| compound | symmetry | system | theory | remark | result |
|---|---|---|---|---|---|
| bare (-111)-oriented monoclinic ZrO2 surface | - | etch step Br2(g) → Br (on 1 O) + Br (on 1 Zr) (Br2 breaking its Br-Br bond), supercell cross-section 1.33 nm² | r2SCAN+rVV10 | - | zero-point correction to the activation barrier (from the adsorbed state) 0.00 eV; zero-point correction to the transition-state energy (relative to the separated reactants) 0.01 eV; zero-point correction to the adsorption energy before reaction 0.01 eV; zero-point correction to the reaction energy (from the separated reactants to the product) 0.02 eV |
| beta-Si3N4 | P63/m | C on Si's site next to a vacancy of N, on the N site with 3 Si neighbours at a mean 1.74 Å, net spin 1 μB at charge -2 and 0 μB at charge -3, in a metastable form at charge -3 | DFT (r2SCAN) | the same atoms are lower as another defect; such values missed their lab check | emission width at 0 K (hole capture at charge -3) 0.60 eV |
| Mg at a Σ = 13 (31-40)[0001] symmetric tilt GB in hexagonal close-packed Ru | - | Ru substitutional site, 0.6 Å off the boundary plane, 1 solute/0.83 nm² | DFT (r2SCAN) | this method missed its lab check | segregation energy from a substitutional site in bulk Ru (negative if bound) -0.47 eV |
| OCH3-terminated α-cristobalite SiO2(101) (4.9 OCH3/nm²) | - | Ga atom (in C2H6Ga; bonded to 2 C, and to O of the surface) of reacted GaMe3 (split into C2H6Ga (on O) and C2H6 (with CH3 from the slab, with no bond to the surface)), coverage 0.61 × 10¹⁴ cm⁻² | HSE06 ΔSCF on r2SCAN+rVV10 geometries | its lab check passed, but had no case like this; its calibration, in a metal, may not carry over; other products may be lower | core-level Ga 2p3/2 binding energy (from the vacuum level of the adsorbate-free surface, calibrated to one measured line) 1121.94 eV |
| antipolar orthorhombic (Pbca) Hf0.5Zr0.5O2 with Sr on 3.12% of the cation sites and compensating vacancies on 1.56% of the O sites | - | clamped to the polar phase's (111) plane at -2% biaxial strain, in its own lowest orientation, one quasi-random Zr16Hf15SrO63 cell | HSE06 on r2SCAN+rVV10 geometries | not checked against measurements | highest filled level relative to the polar Pca21 film's (aligned at the anions) -0.13 eV; lowest empty level relative to the polar Pca21 film's (aligned at the anions) 0.32 eV |
| TiN(100) (bare) | - | band of the antisymmetric Hf-Cl stretch of Cl bonded to Hf and Ti (one mode per cell) at the reacting site after the step HfCl4 → HfCl3* + Cl*, supercell cross-section 1.2 nm² | DFT (PBEsol) | not checked against measurements; the product may have lower forms | infrared intensity (per cell, field normal to the surface) 0.3 km/mol |
| the aqueous cleavage of the Si-Si bond of Si(NH2)3-SiH3 (a cluster model of silicon-rich nitride) by water | - | 3 further explicit waters, in pure water, associative path | PBE0-D3(BJ)/SMD//B3LYP-D4 | this method missed its lab check | Gibbs energy barrier at 25 °C (largest rise from the reactants or any minimum reached first) 70.2 kJ/mol; log10 of the Eyring rate per bond in s⁻¹ (25 °C, in pure water) 0.5 |
| Cl-for-O substitution in amorphous Ga-Zn oxide with 5 Ga to every 1 Zn | - | - | hybrid DFT (HSE06) | a learned potential made the glass; not checked against measurements; a lower hop is often missed; one hop doesn't show how mobile it is | standard deviation over sites of the lowest single-hop barrier (charge +1, Cl moves to another place) 1.00 eV |